Calculated properties

mBEEF gives Y2ZrC3 (space group P-3m1) (on the lattice of Y2ZrN3) a theoretical electronic band gap of 0.00 eV.
In the lab, unstrained YN (Fm-3m) shows a band gap of 1.5 eV. RS-DDH gives B1 yttrium nitride (-1.5% equibiaxial strain in (111)) a theoretical electronic band gap of 0.78 eV.
HSE predicts that SrZn5 (space group #216) has a theoretical electronic band gap of 0.00 eV.
LAK predicts that TiMoN (space group #109) has a theoretical electronic band gap of 0.00 eV.
GGA-PBEsol gives Y3Pd2Al7 (space group #166) (uniaxial [0001] strain of +2%) a theoretical electronic band gap of 0.00 eV.
DD-r²SCANH predicts that Lu2InGaC2O2 (space group #156) has a theoretical electronic band gap of 2.18 eV.
HSE gives HfNi2As2 (space group #139) a theoretical electronic band gap of 0.00 eV.
TASK gives TiRhAuSn (space group #216) a theoretical electronic band gap of 0.00 eV.